First-principles data

[r²SCAN+rVV10] a single H adatom on W(100) (remark: the slab's magnetism may be an artefact): nearest-neighbor W distance at the saddle point of the minimum-barrier hop = 1.81 angstrom, h_TS of the easiest hop (zero at the clean surface's outermost atom) = 1.53 angstrom, Bader charge at the saddle point for the most favorable hop = -0.43 e, magnitude of the adatom's Hirshfeld magnetic moment (spin only) at the easiest hop's transition state = 0.00 μB